Simulation summary

formula  system  method  remark  mean static permittivity  static permittivity along a  static permittivity along b  static permittivity along c
Mg-substituted rocksalt CaO (2 Mg_Ca per 16-f.u. cell)  one quasi-random cell, stress-free, space group Fmmm, pseudocubic axes a ≤ b ≤ c, single domain at 0 K and fixed strain  LDA  the same calculation in r2SCAN+rVV10 missed its lab check  16.8  16.7  16.8  16.8